First-principles data

DFT-LDA gives HfVTa4Nb4 (P-1) (remark: doubtful: it includes the strain energy of another functional's geometry) an energy of mixing from VTa2Nb2 and HfTa2Nb2 in the C2/m structure of 0.490 meV/atom.